Computed values

crystal, space group, system, functional, remark, result
ThC, -, "thin (001)-oriented layer, about 8 Å thick, with Y for the outermost Th", DFT-PBEsol, -, mean distance to the nearest neighbour 2.303 Å; height between the outermost atoms 4.669 Å; distance from a replaced site to the nearest atom of the rest of the film 2.335 Å
Fr2RbLuF6, Fm-3m, -, DFT-PBEsol, doubtful: two programs disagree under PBEsol, hole mass (harmonic mean over directions) 5.805 m_e